Crystal, Symmetry, Theory, Remark, Calculated smallest direct gap [eV]
La2Pt2O7, Fd-3m, DFT (LDA), -, 1.32
SmZnPO, P4/nmm, hybrid DFT (HSE06), 4f levels left out, 1.65
Ca3NCl3, Pm-3m, hybrid DFT (HSE06), -, 2.52
LiYTe2, P-3m1, hybrid DFT (HSE06), -, 2.47